bixbyite In2O3 in Ia-3, cubic, F_O-Zn_In, charge +1, spin 1/2, on the In site with 6 O at a mean 2.19 Å, about C1 symmetry, nucleus: In with 6 O at 2.12 to 2.26 Å, 3.86 Å from the atom with the most spin
functional: DD-PBE0 on HSE06 geometries
remark: the isotropic part lacks core polarization
isotropic part of the ¹¹⁵In hyperfine interaction: -62.1 MHz
axial hyperfine parameter b for indium-115 (with A∥ = a + 2b): -0.78 MHz

gaseous Ru(MeCp), name: (methylcyclopentadienyl)ruthenium
functional: G0W0@ωB97X-D3(BJ)//ωB97X-D3(BJ)
remark: not checked against measurements
ionization energy of occupied level 19, counted from the highest, degenerate levels grouped: 21.1 eV
ionization energy of occupied level 20, counted from the highest, degenerate levels grouped: 22.2 eV
ionization energy of occupied level 21, counted from the highest, degenerate levels grouped: 23.6 eV
ionization energy of occupied level 22, counted from the highest, degenerate levels grouped: 26.4 eV